* P3 W2(100) slab (No. 12), film 10.4 angstroms in thickness: r²SCAN work function 5.44 eV
* Pt2 Se3 Te1 (No. 1), point defect Pt_Te^0 (site 2 of 2), supercell size: 36 atoms, reference: pure elements: HSE06+D3(BJ) (remark: doubtful: it includes the strain energy of another functional's geometry) formation energy 1.56 eV
* Ca1 Hg1 O2(11-20) slab (No. 194), film 3.6 angstroms in thickness: r²SCAN ionization potential 5.70 eV
* Ca1 O2 Zn1 (No. 62), point defect Ag_Ca, 1 out of 8: PBEsol net spin moment of the cell 1 μB, largest spin moment on one atom 0.329 μB
* Bi1 Sc1 Zr1 (No. 139), point defect V_Sc^0, 30-atom supercell: r²SCAN mean outward shift of the defect site's first shell of neighbours -0.054 Å, largest shift of a host atom 0.061 Å
* C7 Hf2 Zr5 (No. 166), point defect V_Hf^0, 42-atom supercell: r²SCAN+SOC density of states within about 0.4 eV of the Fermi level 0.255 states/eV per atom
* O1 Ti12 Zr6(0001) slab (No. 166), film 9.6 angstroms in thickness: HSE06 work function 4.51 eV
* Cd3 Mg1 Se1 Te3(11-20) slab (No. 156), film 9.0 angstroms in thickness: LDA ionization potential 5.72 eV
* Au2 Mg3 Zn1 (No. 123), point defect Hg_Au, 1 out of 16: r²SCAN substitution energy 0.87 eV
* Ca2 Cd1 O3, slab model of the (001) surface, ~10 Å thick ({110} of the parent cubic lattice): rMGGAC electron affinity 1.24 eV
* Co1 Ru1 Y2, slab model of the (110) surface, t ≈ 7 Å, outermost Co atoms replaced with Pt: r²SCAN (remark: doubtful) work function 3.58 eV
* O3 Sn1 Zr1 (No. 148): TASK computed widest gap near the Fermi level 3.185 eV, computed gap between filled and empty levels 3.185 eV